trigonal SiO₂ (101̄0) with a 4H SiC (112̄0) overlayer was studied in r2SCAN+rVV10 with HSE06 band edges, where its VBO (film relative to the substrate) equals 3.00 eV and its CBO (film relative to the substrate) equals -1.72 eV. Within r2SCAN+rVV10 with HSE06 band edges, Fm-3m CrN(100) on I-42d CuInTe2(103) is found to have a VBO (film relative to the substrate) of -0.719 eV and a CBO (film relative to the substrate) of 0.0683 eV. Within r2SCAN+rVV10 with HSE06 band edges, orthorhombic GdGaO₃ (100) with a cubic PbS (110) overlayer (remark: 4f levels left out) is found to have a VBO (film relative to the substrate) of 3.12 eV and a CBO (film relative to the substrate) of -2.26 eV. orthorhombic GeSe (100) with a tetragonal TeO₂ (110) overlayer, fit 2 was studied in r2SCAN+rVV10 with HSE06 band edges, where its VBO (film relative to the substrate) equals -1.42 eV and its CBO (film relative to the substrate) equals 1.38 eV.